Calculated properties

ScHfCo2 (P4/mmm, #123), (110) surface, 8.8 Å film; HISS; work function φ 4.36 eV
CaLaPdAu (F-43m), (110) surface, 7.6 Å film; r2SCAN; work function φ 2.88 eV